DFT results

Formula & Space group & Case & Theory & Remark & Result \\
\hline
C3H7NO2Se & P212121 & on the lattice of C3H7NO2S & r2SCAN+D3(BJ) & doubtful & hole eff. mass (directional harmonic avg.) 6.911 m_0 \\
InSbS2 & R3m & - & rVV10 & - & computed direct band gap 0.493 eV \\
LaTiO₃ & No. 194 & - & DFT-PBEsol & doubtful & DOS within ~0.2 eV of EF 0.422 states/eV per atom \\
C₇H₅P & No. 7 & at 1.5 GPa & HSE06+D3 & - & d_max from C to its first coordination shell 1.424 angstrom; dilatation ΔV/V -12.67 % \\
Pd6SiC2 & P-6 & - & r2SCAN+rVV10 & doubtful: it includes the strain energy of another functional's geometry & formation energy 0.22 eV atom⁻¹ \\
PbSnO₃ & No. 12 & - & r2SCAN+rVV10 & - & threshold energy for strong absorption (10 per micrometer) 3.216 eV; spectral reflectance at 589 nm 16.82 %; optical constant n at 589 nm 2.390; k at 589 nm 0.000; optical constant n at 193 nm 2.185; k at 193 nm 1.104 \\
CsTcCl₆ & No. 166 & - & DFT (LDA) & - & atomic volume 25.7 Å^3/atom \\
LaYSbBi & No. 160 & - & DFT-HSE06 & - & elastic stiffness c33 86.72 GPa; elastic stiffness c44 46.84 GPa; Poisson's ratio (Hill) 0.253; longitudinal sound speed in the polycrystalline material 3.812 km/s; polycrystalline transverse sound velocity 2.192 km/s; Debye temperature ΘD from the average sound velocity 225.9 K \\
CoPt₇ & No. 139 & +0.8% biaxial strain in the (001) plane & DFT-PBEsol & - & DOS within ~0.2 eV of EF 1.393 states/eV per atom; spin polarisation near the Fermi level -23.60 %; largest on-site spin moment 2.031 Bohr magnetons; ΔE vs. the undeformed cell 1.855 meV per atom; mean biaxial stress (tension positive) 2.615 GPa \\
ordered Pt₂AuIn₀.₅Ga₀.₅ & No. 123 & - & DFT-r2SCAN & - & DOS within ~0.4 eV of EF 0.292 states/eV per atom \\
AlCu₇ & No. 187 & - & DFT-r2SCAN & - & DOS within ~0.2 eV of EF 0.241 states/eV per atom \\
C₁₀H₁₀Cl₆IN₂P & No. 12 & - & PET-MAD-S 1.6+D3(BJ) (machine-learned potential) & - & min. optical phonon freq. at Γ (imag. as negative) -32.25 cm^-1 \\
RbMgAuTe2 & I-4m2 & - & DFT-HSE06 & doubtful & hole eff. mass (directional harmonic avg.) 0.747 m_0 \\
Ca3W2N6 & I4/mmm & - & DFT-HSE06 & - & computed band-gap energy 0.00 eV \\
ordered Al₀.₆₂₅Ga₀.₃₇₅P₀.₅As₀.₅ & No. 8 & - & r2SCAN+D4 & - & atomic volume 21.9 Å^3/atom \\
ordered Cd₀.₇₅Hg₀.₂₅Se & No. 25 & - & SevenNet-l3i5 (machine-learned potential) & - & compression modulus 44 GPa \\